Computed values

At the vdW-DF-C09 level, a Ga atom occupying a Mg lattice site (Ga_Mg) in MgLa₂SiO₆ (space group R3̄) (substitution level 1/7) (remark: doubtful: it includes the strain energy of another functional's geometry) shows a substitution energy of 4.82 eV.

According to r²SCAN, Na₂MoCl₆ (space group P3̄1m) has a magnetic moment of 0.22 μB/atom.

According to r²SCAN, Mg₄In₃ (space group P6₃/m) has a formation energy of -0.09 eV/atom.

At the HSE06 level, ordered TlBr₀.₈I₀.₂ (110) (space group I4/mmm) (film thickness 10.0 Å) shows an ionization potential of 5.66 eV.

According to HSE06, a N atom occupying an O lattice site (N_O) in a sheet of chromium(III) oxychloride (CrOCl) (x_N = 25%) (remark: doubtful) has an ionization potential of 7.70 eV.

At the r2SCAN+rVV10 level, Sn substituting for As in Ba2MnAs2O8 (space group P-1) (1 in 4) shows a net spin moment of the cell of 9 μB and a largest spin moment on one atom of 4.176 μB.

According to PET-OMat-S (machine-learned potential), neutral H at an interstitial site (Hᵢ) in MnRh₆Pt (space group Pmmm) (32-atom supercell, referenced to the pure elements) has a formation energy of 0.12 eV.

At the PET-OMat-S (machine-learned potential) level, Ti₂ZnGe₃ (010) (space group Amm2) (film thickness 9.1 Å) shows a surface energy of 1.62 J/m2.

According to HSE06, a neutral Al-on-In antisite defect (Al_In) (site 2 of 2) in In₃AlP₂Sb₂ (space group Amm2) (32-atom supercell, referenced to the pure elements) has a formation energy of -0.36 eV.

At the PBEsol+DMFT level, a Co atom occupying a Pt lattice site (Co_Pt) (next to 3 Pt and 3 Te) in mitrofanovite Pt₃Te₄ (substitution level 1/12) shows a largest lasting moment of a d shell in the paramagnet of 0.384 μB and a largest instantaneous moment of a d shell of 1.426 μB.

According to HSE06, Cd₂Sn₂PSb₃ (space group C2) has a calculated widest gap near the Fermi level of 0.359 eV and a calculated gap between filled and empty levels of 0.359 eV.

At the r²SCAN level, Ca3Mg4 (space group P63/m) shows a volume of 30.5 Å³/atom.

According to PBEsol, a neutral native F interstitial (Fᵢ) in BaAg₂ZnF₈ (space group P1̄) (36-atom supercell, referenced to the pure elements) has a formation energy of -1.28 eV.

According to PBEsol, BiInSe₃ (100) (space group Pnma) (film thickness 9.8 Å) has an electron affinity of 5.14 eV.

At the LDA level, CoCu₂Al₂ (space group I4/mmm) shows a density of states within about 0.4 eV of the Fermi level of 0.808 states/eV per atom, a spin polarisation near the Fermi level of -51.71 % and a largest spin moment on one atom of 1.362 μB.

At the r²SCAN level, Ge substituting for Ga in Nb6CrGa2 (space group P31m) (1 in 6) shows a density of states within about 0.4 eV of the Fermi level of 0.758 states/eV per atom.

According to PBEsol, Ti₄Ni₂P₃ (space group Amm2) (remark: without LO-TO splitting) has a highest zone-center phonon of 441 cm-1.

At the r²SCAN level, an As atom occupying a Se lattice site (As_Se) in ordered SrSe₀.₈Te₀.₂ (space group I4/m) (substitution level 1/16) shows a substitution energy of 3.07 eV.

According to PBEsol+D3(BJ), a two-dimensional structure of ordered InSe₀.₇₅S₀.₂₅ (remark: doubtful) has an ionization potential of 6.03 eV.

At the PET-OMAD-S (machine-learned potential) level, Hf₂NbC₃ (space group I4/mmm) shows a lowest optical phonon at the zone centre (negative if imaginary) of 125.1 cm⁻¹.

At the PBEsol level, a (112̄0)-oriented surface of nickel trifluoride (NiF₃) (space group R3̄) (film thickness 9.6 Å) shows a largest spin moment on one atom of 0.798 μB.

At the vdW-DF-cx level, NaAgCdSe₂ (112̄0) (space group P3m1) (film thickness 8.7 Å) (remark: doubtful: it includes the strain energy of another functional's geometry) shows a surface energy of 0.52 J/m2.

At the HSE06 level, a Te atom occupying an I lattice site (Te_I) in a sheet of AcFI₂ (substitution level 1/18) shows an electron affinity of 5.52 eV.

At the PET-OMat-S (machine-learned potential) level, Ti₁₂CuNi₃ (space group I4/mmm) shows a formation energy of -0.17 eV/atom.